First-principles data

PET-OMat-S+D3(BJ) (machine-learned potential) run on CdN3 (space group P21/c), at 12 GPa finished: V/N = 12 Å^3/atom
HSE run on GaVSe4 (space group P-1) finished: magnetization M = 0.1 μB/atom
HSE06+D3 run on C4H12Br4FeAs (space group F-43m) finished: magnetization M = 0.2 μB/atom
GGA-PBEsol run on Hg4SSeTe2 (space group I-4) finished: V/N = 31 Å^3/atom
GGA-PBEsol run on Ag2Tl (space group Cmcm) finished: V/N = 20 Å^3/atom
MACE-MPA-0 (machine-learned potential) run on La3Hg3Bi4 (space group I-43d) (remark: without LO-TO splitting) finished: highest optical phonon frequency at Γ = 116 1/cm
r2SCAN+SOC run on Pb2Ge3C (space group P3m1) finished: D(E) averaged from about 0.2 eV below to about 0.2 eV above EF = 0.164 states/eV per atom
DFT-LDA run on TiPtSi2 (space group Pmmm), under uniaxial strain of -3% in the [010] direction, other dimensions fixed finished: calculated bandgap = 0.0 eV